Simulation summary

Q: What does r2SCAN give for In2Ti2Mo2N3 in R-3m?
A: The mass per unit volume is 7.77 g/cc, the formation energy with respect to competing phases is 115 meV/atom, the energy of cohesion is 5.31 eV per atom and the density of states at the Fermi energy is 0.37 per eV per atom.

Q: What does r2SCAN+rVV10 give for GeSe in Cmcm?
A: The mass per unit volume is 5.54 g/cc, the formation energy with respect to competing phases is 79 meV/atom and the energy of cohesion is 3.54 eV per atom.
In the lab, GeSe (Pnma) shows a cohesive energy of 642 kJ/mol (heats of formation). In the lab, GeSe (orthorhombic, Pnma) shows a density of 5.6 g/cm³ (298 K).

Task: estimate the r2SCAN result for RhGe2 in Cmce, No. 64.
Answer: mass per unit volume 8.44 g/cc, formation energy with respect to competing phases 64 meV/atom, energy of cohesion 4.70 eV per atom and density of states at the Fermi energy 0.37 per eV per atom

Q: What does PBEsol give for Pt5Cu in I4/mmm, No. 139?
A: The mass per unit volume is 19.88 g/cc and the density of states at the Fermi energy is 1.12 per eV per atom.

Task: estimate the r2SCAN+rVV10 result for CsC5 in C2/m, No. 12.
Answer: mass per unit volume 4.06 g/cc, formation energy with respect to competing phases 40 meV/atom, energy of cohesion 6.60 eV per atom and density of states at the Fermi energy 0.21 per eV per atom

Task: estimate the HSEsol result for Cs16Ag8Bi7IBr48 in I4/m, No. 87.
Answer: mass per unit volume 4.97 g/cc and formation energy with respect to competing phases 10 meV/atom

Q: What does r2SCAN+rVV10 give for Cu2MgTiTe4 in P-42m, No. 111?
A: The mass per unit volume is 5.16 g/cc and the energy of cohesion is 3.70 eV per atom.

Q: What does r2SCAN+rVV10 give for MgCuP in F-43m?
A: The mass per unit volume is 4.10 g/cc, the formation energy with respect to competing phases is 69 meV/atom and the energy of cohesion is 3.62 eV per atom.